Computed values

Compound  System  Theory  Remark  Result
Co/Si-terminated CoSi2(110) with adsorbed CoF  -  rev-vdW-DF2  some starts fell apart, so it may be short-lived  shortest Co–Si bond length between adsorbate and surface 2.48 Å; nearest-neighbour distance from adsorbate Co to surface Co 2.76 Å; Co–F bond length in the adsorbate 1.76 Å
Co(CO)3(NO) adsorbed on (100)-oriented, Co/Si-terminated CoSi after prior adsorption of 4.3 I atoms per nm²  1.17 nm² cell  rev-vdW-DF2  the surface itself rearranges; an adsorbed state may be short-lived  shortest Co–Si bond length between adsorbate and surface 2.38 Å; nearest-neighbour distance from adsorbate Co to surface Co 2.54 Å; shortest C–Co bond length between adsorbate and surface 1.80 Å; shortest N–Si bond length between adsorbate and surface 1.82 Å; shortest N–Co bond length between adsorbate and surface 1.85 Å; shortest O–Si bond length between adsorbate and surface 1.74 Å